Simulation summary

Calculations on BaAu$_{2}$HfSe$_{3}$S (space group P1, triclinic) with DFT-HSE06 yield a theoretical energy gap of 1.61 eV. Calculations on MgCdZn2Se4 (space group R3m) with DFT-PBEsol yield a theoretical energy gap of 0.92 eV. With PBEsol+D3, we obtain for Cs$_{2}$SrCaCl$_{6}$ (space group Fm$\bar{3}$m, cubic) a theoretical energy gap of 4.97 eV. With MS-PBEl, we obtain for potassium calcium iodide (KCaI$_{3}$) (space group R$\bar{3}$, rhombohedral) a theoretical energy gap of 4.94 eV. Calculations on Al$_{3}$InSi$_{2}$O$_{10}$ (space group Pnn2, orthorhombic) (on the lattice of Al3GaSi2O10) with DFT-PBEsol yield a theoretical energy gap of 4.31 eV. With DFT-PBEsol, we obtain for La$_{2}$Si$_{3}$ (space group Imm2, orthorhombic) a theoretical energy gap of 0.00 eV. Calculations on ordered Sn$_{0.25}$Si$_{0.25}$Ge$_{0.5}$ (space group P$\bar{4}$m2, tetragonal) (-2.25% biaxial strain in the (001) plane, other dimensions held) with PBE0 yield a theoretical energy gap of 1.30 eV. With GW (G₀W₀@r2SCAN), we obtain for Rb$_{2}$SrCaAs$_{2}$ (space group P$\bar{4}$m2, tetragonal) a theoretical energy gap of 2.09 eV. Calculations on ZrVW$_{2}$N$_{2}$ (space group Amm2, orthorhombic) with DFT-PBEsol yield a theoretical energy gap of 0.00 eV. Calculations on Na2YBiTe3Se (space group Pm) (-2% biaxial strain in the (010) plane) with DFT-PBEsol yield a theoretical energy gap of 1.49 eV. Calculations on sodium hydrosulfide (NaHS) (space group P2$_{1}$/m, monoclinic) with PBEsol+D3 yield a theoretical energy gap of 3.28 eV. Calculations on NaGaGeO$_{4}$ (space group I$\bar{4}$, tetragonal) with SCAN+rVV10 yield a theoretical energy gap of 3.88 eV. Calculations on Pt2MgGa (space group P4/mmm) (on the lattice of Pt2AgGa) with DFT-HSE06 yield a theoretical energy gap of 0.00 eV. With HSE12+SOC, we obtain for AuAg$_{2}$Sn (space group P4/mmm, tetragonal) a theoretical energy gap of 0.00 eV. Calculations on CdNi (space group R$\bar{3}$m, rhombohedral) with DFT-HSE06 yield a theoretical energy gap of 0.00 eV. With DFT-HSE06, we obtain for zircon-type yttrium arsenate a theoretical energy gap of 5.98 eV. With TPSS, we obtain for MoGeO$_{2}$ (space group C2/m, monoclinic) (-2% biaxial strain in the (010) plane) a theoretical energy gap of 0.00 eV. Calculations on SnPtS4 (space group Imma) (on the lattice of SnPtSe4) with DFT-PBEsol yield a theoretical energy gap of 0.82 eV. Calculations on ScLaCuGa (space group F$\bar{4}$3m, cubic) with DFT-HSE06 yield a theoretical energy gap of 0.00 eV. With r2SCANh, we obtain for ordered Ge$_{0.5}$Si$_{0.5}$O$_{2}$ (space group Cmmm, orthorhombic) (+1% biaxial strain in the (001) plane) a theoretical energy gap of 4.84 eV. With HISS, we obtain for alpha-magnesium sesquicarbide (+4.5% shear strain between [001] and [010]) a theoretical energy gap of 2.78 eV. With DFT-HSE06, we obtain for full-Heusler MnRh$_{2}$Ti a theoretical energy gap of 0.00 eV. Calculations on ZrWVN$_{2}$ (space group Cc, monoclinic) with DFT-HSE06 yield a theoretical energy gap of 0.00 eV. Calculations on ScAlNb2O8 (space group P2) with DD-r2SCANH yield a theoretical energy gap of 5.27 eV. Calculations on Ba$_{3}$InO (space group Pm$\bar{3}$m, cubic) (+1% biaxial strain in the (001) plane) with DFT-HSE06 yield a theoretical energy gap of 0.00 eV. With DFT-HSE06, we obtain for chromium ditelluride (CrTe$_{2}$) (space group P6$_{3}$/mmc, hexagonal) (remark: not the ground state; doubtful) a theoretical energy gap of 0.86 eV. With SCAN, we obtain for TiRhCuSn (space group F$\bar{4}$3m, cubic) (remark: doubtful: the gap is so narrow that the bands may be crossed or inverted) a theoretical energy gap of 0.10 eV. Calculations on CrGe (space group P213) (+0.5% biaxial strain in the (001) plane) with PBEsol+DMFT yield a theoretical energy gap of 0.00 eV. Calculations on Cd2ZnS2Te (space group Imm2) with evGW@r2SCAN yield a theoretical energy gap of 1.74 eV. With DFT-r2SCAN, we obtain for dicopper tin trisulfide (Cu$_{2}$SnS$_{3}$) (space group Cmc2$_{1}$, orthorhombic) (remark: doubtful: the gap is so narrow that the bands may be crossed or inverted) a theoretical energy gap of 0.03 eV. Calculations on Ca4N2BrI (space group R-3m) with TM yield a theoretical energy gap of 2.28 eV. Calculations on Cu$_{2}$CdGeS$_{2}$Te$_{2}$ (space group Fmm2, orthorhombic) with HISS yield a theoretical energy gap of 1.28 eV.